DFT results

According to HSE06, the YNiP2 (100) surface (I-4m2) (9.4 Å film) has a work function Φ of 3.98 eV.
According to PBEsol, the (110) surface of In2GaSb3 (C2/m) (8.6 Å film) has a work function Φ of 4.41 eV.
At the LDA level, the (100) surface of Ti2Ta2Zn (Fmmm) (6.9 Å film) shows a work function Φ of 3.48 eV.
At the PBEsol level, the La8Al2Ge (001) surface (C2/m) (13.4 Å film) shows a work function Φ of 2.85 eV.
According to PBEsol, the Ti6Ni2N (100) surface (C2/m) (15.1 Å film) has a work function Φ of 4.62 eV.
According to HSE12s, the Pd5Au (010) surface (C2/m) (12.4 Å film) has a work function Φ of 4.69 eV.
According to WC, the HfZr2Ru3 (10-10) surface (P-3m1) (3.9 Å film) has a work function Φ of 3.30 eV.
At the PBEsol level, the MgZrAg (110) surface (P4/nmm) (11.6 Å film) shows a work function Φ of 4.00 eV.
At the r²SCAN+SOC level, the PtCu2Al (100) surface (I-4m2) (3.7 Å film) shows a work function Φ of 4.60 eV.
According to HSEsol, the TiNb7 (100) surface (I4/mmm) (9.2 Å film) has a work function Φ of 4.77 eV.
At the r²SCAN level, a neutral Zn vacancy defect in a sheet of YZnPS (32-atom cell) (remark: doubtful) shows a work function Φ of 6.75 eV.
According to HSE06, the (100) surface of PdGaAl (I4mm) (8.3 Å film) has a work function Φ of 4.68 eV.